Calculated properties

* RbDyTe2 [R-3m]: HSE formation energy -1.60 eV per atom
* Al1 Ca1 Rh1 [#62], (101) surface plane: r²SCAN surface energy 0.88 J/m²